First-principles data

ωB97M-V/SMD//B3LYP-D4 with no outer waters run on aqueous [Cu(NH3)4]⁺ ion, tetrahedral, singlet finished: Wiberg bond order from Cu to ammonia = 0.14
RPBE on r2SCAN geometries run on molybdenum nitride MoN [#62], vacancy-assisted nickel migration, on Mo's site, paired with a vacancy of Mo, axes b < c < a (remark: not checked against measurements; the perfect host can distort, which makes this less sure; activation energies built on it missed their lab check) finished: migration barrier (along [010]) = 2.25 eV, upper bound on the migration barrier (in all three dimensions) = 2.73 eV, top of the highest hop in which the guest moves (above the lowest guest-vacancy pair) = 0.79 eV
HSE run on wurtzite ZnO with Mg on 50% of the cation sites, stress-free, one quasi-random Zn24Mg24O48 cell (remark: this method missed its lab check) finished: theoretical band gap (counting any defect levels) = 3.67 eV
HSE06 (partly with r2SCAN force constants) + T-matrix and Boltzmann transport run on α-Al2O3, cobalt-on-aluminum substitution (Co_Al), charge -1, 3 unpaired electrons, no free-carrier scattering, 1e20 defects/cm³ (remark: the same calculation in r2SCAN missed its lab check on dopants that give free carriers; the defect's scattering is probably a little low; leaves out scattering by the defect's spin or reorientation) finished: mean phonon-defect scattering rate (2 THz) = 0.26 ns⁻¹, mean phonon-defect scattering rate (3 THz) = 1.7 ns⁻¹, mean phonon-defect scattering rate (4 THz) = 9.6 ns⁻¹, mean phonon-defect scattering rate (6 THz) = 130 ns⁻¹, mean phonon-defect scattering rate (8 THz) = 96 ns⁻¹, mean phonon-defect scattering rate (12 THz) = 100 ns⁻¹
scalar-relativistic r2SCAN run on pair of neutral K and Br atoms in vacuum, lowest electronic state found finished: energy of the next electron configuration found above the lowest (1 Å apart) = 0.01 eV, energy of the next electron configuration found above the lowest (1.1 Å apart) = 0.80 eV, energy of the next electron configuration found above the lowest (1.2 Å apart) = 0.04 eV, energy of the next electron configuration found above the lowest (1.3 Å apart) = 0.28 eV, energy of the next electron configuration found above the lowest (1.5 Å apart) = 0.15 eV, energy of the next electron configuration found above the lowest (1.6 Å apart) = 1 eV
r2SCAN-D4//ωB97X-D3(BJ) run on gaseous OtBu, name: tert-butoxyl radical (remark: not checked against measurements) finished: vertical ionization energy = 9.47 eV, adiabatic ionization energy (the cation is rearranged) = 5.93 eV, vertical electron affinity = 1.46 eV, anion vertical detachment energy = 1.84 eV
r2SCAN+rVV10 run on pristine NiAl (110) facet, C atom (in a molecule with no bond to the surface; bonded to 3 H and C; one of 2 alike) of intact adsorbed Ru(EtCp)2, coverage 1.08 per nm² finished: bond length C-H = 1.09 Å, bond length C-C = 1.52 Å, height above the adsorbate-free surface's top heavy atom = 4.0 Å
rev-vdW-DF2 run on molybdenum complex Mo(cyclo-CCHCHCHCH)(CH2CHCH2)(CO)2 adsorbed on the (110) face of Mo (remark: this method missed its lab check) finished: formation energy (against Mo(s), CH4(g), H2O(g) and H2(g)) = 7.34 eV
r²SCAN run on amorphous In-Zn oxide (In:Zn = 1:3), O atom (of a hydroxyl; neighbours Zn at 1.97 Å (which has 4 O), Zn at 1.99 Å (5 O), Zn at 2.02 Å (3 O); H at 1.014 Å; 1.01 Å from the defect) at interstitial H (charge -1; as a hydroxyl; nearest metals Zn at 2.2 Å, Zn at 2.3 Å, Zn at 2.4 Å, Zn at 2.6 Å and In at 2.8 Å) (remark: such values missed their lab check; a learned potential made the glass; it may ionize in a larger cell; metals trap two of the electrons, and in HSE06 such forms are almost never as stable as charge +1) finished: quadrupole coupling C_Q of ¹⁷O = -3.10 MHz, field-gradient asymmetry η = 0.69
optB88-vdW//rev-vdW-DF2 run on the reaction CH3CH* → CH3C* + H* on Si-terminated TiSi(210) (axes b < c < a) (remark: not checked against measurements) finished: reaction energy (each species adsorbed separately) = 0.39 eV
r2SCAN+rVV10 on r2SCAN geometries run on extra Ba atom in fluorosilicate glass (SiOF) with 7% F, charge +2, mean over cells (remark: not checked against measurements; the glass is a bond-switching model) finished: barrier to migrate 10 Å from its lowest site = 1.25 eV
r2SCAN+rVV10 run on free-standing 1T-SnS2 monolayer with Bi at the S site (remark: the same atoms are lower as another defect; such values missed their lab check) finished: transition level above valence band (+2/+1) = -0.11 eV, transition level below conduction band (+2/+1) = 2.06 eV, transition level relative to the vacuum level (+2/+1) = -7.22 eV
HSE06 ΔSCF on r2SCAN+rVV10 geometries run on a-SiO2 (4.1 Si-CH3/nm²), C atom (bonded to 3 H and O; C-O 1.42 Å; one of 2 alike) of intact adsorbed Hf(OMe)4, coverage 0.69 per nm² (remark: its lab check passed, but had no case like this; one small patch, and a learned potential made the glass) finished: core-level C 1s binding energy (from the vacuum level of the adsorbate-free surface, calibrated to one measured line) = 290.76 eV
PBE0-D3(BJ)//ωB97X-D3(BJ) run on the gas-phase dissociation AsOF3 → AsOF2 + F (remark: not checked against measurements) finished: bond dissociation energy at 0 K = 4.14 eV
scalar-relativistic Hartree-Fock run on pair of neutral Ar and Mo atoms in vacuum, lowest electronic state found, classical scattering by the repulsive part of the potential, by centre-of-mass energy (remark: not checked against measurements) finished: momentum-transfer cross section (at 100 eV) = 4.24 Å², momentum-transfer cross section (at 300 eV) = 2.49 Å², momentum-transfer cross section (at 1000 eV) = 1.26 Å², momentum-transfer cross section (at 3000 eV) = 0.607 Å²
PBEsol on HSE06 geometries run on rutile (TiO2), copper-on-titanium substitution (Cu_Ti), charge -2, spin 1/2, about C2h symmetry finished: net spin on all the Cu atoms = 0.58 electrons, net spin on all the O atoms = 0.42 electrons, net spin on all the Ti atoms = 0.01 electrons